DFT results

1. orthorhombic MnRhP (space group Pnma, No. 62): PET-OMat-S (machine-learned potential) ΔH$_f$ -0.61 eV per atom
2. trigonal Ga$_3$N$_2$P (space group P31m, No. 157), (10-10) surface plane, 5.1 Å slab: DFT (r2SCAN) calculated minimum vertical band gap 1.390 eV
3. Cd4Al6O12S (space group I-43m), neutral O vacancy, 46-atom cell: GW (G₀W₀@r²SCAN) calculated widest gap in the density of states around E$_F$ 4.064 eV, calculated energy gap between occupied and unoccupied states 4.064 eV
4. monoclinic Ti$_3$Ta$_2$C$_4$ (space group C2/m, No. 12), (001) surface plane, 6.5 Å slab: hybrid DFT (HSE06) calculated energy band gap 0.00 eV
5. orthorhombic K$_2$TlCl$_3$ (space group Immm, No. 71), (001) surface plane, 20.0 Å slab: hybrid DFT (HSE06) calculated minimum vertical band gap 4.808 eV
6. trigonal Mn$_2$Fe$_3$Al$_4$ (space group P-3m1, No. 164), (10-10) surface plane, 3.5 Å slab: PET-OMat-S (machine-learned potential) surface energy per unit area 2.07 J/m²
7. tetragonal SnPtO$_4$ (space group I4$_1$md, No. 109), (110) surface plane, 11.6 Å slab: HISS+SOC calculated minimum vertical band gap 2.834 eV
8. K2ScTlI6 (space group R3), Sr substituting for K (site 1 of 2), 1 in 8: DFT-PBEsol total magnetization of the cell 1 Bohr magnetons, largest atomic spin magnetic moment 0.215 Bohr magnetons
9. rhombohedral Y$_4$Zn$_3$Sn (space group R-3m, No. 166): DFT (r2SCAN) DOS within ~0.2 eV of E$_F$ 0.636 states/eV per atom
10. tetragonal Cs$_2$GeCl$_4$Br$_2$ (space group I4/mmm, No. 139), (101) surface plane, 11.9 Å slab: SCAN+rVV10 calculated minimum vertical band gap 2.241 eV
11. orthorhombic RuIr (space group Pmma, No. 51), (001) surface plane, 4.7 Å slab: r²SCAN+rVV10 (remark: doubtful) DOS within ~0.2 eV of E$_F$ 1.047 states/eV per atom
12. rhombohedral CaBi$_2$TiO$_6$ (space group R3, No. 146), Bi-site Sn (SnBi) (3-fold site), on 1 of 6 sublattice sites: hybrid DFT (HSE06) calculated widest gap in the density of states around E$_F$ 1.425 eV, calculated energy gap between occupied and unoccupied states 1.416 eV, total magnetization of the cell 1 Bohr magnetons, largest atomic spin magnetic moment 0.389 Bohr magnetons